Calculated properties

Compound; Symmetry; System; Functional; Remark; Highest zone-center phonon [cm-1]
rhombohedral Fe4CoAl2; R-3m; -; MACE-MPA-0 (machine-learned potential); without LO-TO splitting; 314
tetragonal ordered LiBr0.5I0.5; P4/mmm; -; PBEsol+D3; without LO-TO splitting; 315
antifluorite Mg2Ge; Fm-3m; -; r2SCAN; without LO-TO splitting; 264
rhombohedral CuInSn; R-3m; -; PBEsol; without LO-TO splitting; 181
L10 FeNi; P4/mmm; at 8 GPa; r2SCAN; without LO-TO splitting; 330
orthorhombic Al2BAs3; Imm2; -; PBEsol; without LO-TO splitting; 598
orthorhombic Zr2Ru3PdSi2Ge; Amm2; -; PET-OMat-S (machine-learned potential); without LO-TO splitting; 390
rhombohedral Sc4SeS2; R-3m; -; rVV10; without LO-TO splitting; 322
orthorhombic Pd4AgGa; Cmmm; -; PBEsol; without LO-TO splitting; 222
monoclinic C10H10Br4N2Pt; C2/m; -; PET-MAD-S 1.6+D3(BJ) (machine-learned potential); without LO-TO splitting; 3238
Nb3CrC3; R3m; -; MACE-MPA-0 (machine-learned potential); without LO-TO splitting; 621
monoclinic La4SnPTe2; P2/m; -; HSE06; without LO-TO splitting; 218
tetragonal Zr2CoPtCu2Ga2; P-4m2; -; MACE-MPA-0 (machine-learned potential); "doubtful: it relaxed to a cell whose proportions differ from the given one's by over 8%; without LO-TO splitting"; 215
PdCu4; C2/m; -; SevenNet-l3i5 (machine-learned potential); without LO-TO splitting; 232
tetragonal HfNbCoSi2; I-4m2; -; PBEsol; without LO-TO splitting; 521
C2H12F6N6Ti; C2/m; -; rVV10; without LO-TO splitting; 3450
tetragonal Ag8Fe; I4/mmm; -; PBEsol; "not the ground state; without LO-TO splitting"; 174
tetragonal SrLuFe2O5; P4/mmm; -; PET-OMat-S (machine-learned potential); without LO-TO splitting; 590
Fe2PtNi4; Imm2; -; EAM (force field); without LO-TO splitting; 296
trigonal Tl3ClBr2; P-3m1; -; PBEsol; without LO-TO splitting; 135
trigonal BaRhO6Cl; P312; -; MACE-MPA-0 (machine-learned potential); without LO-TO splitting; 615
Sr2AuCuP2; P-6m2; -; HISS; without LO-TO splitting; 263
rhombohedral ZnAl4As4S; R3m; -; PET-OMAD-S (machine-learned potential); without LO-TO splitting; 439
CrCu3; I4/mmm; -; SevenNet-l3i5 (machine-learned potential); "not the ground state; without LO-TO splitting"; 222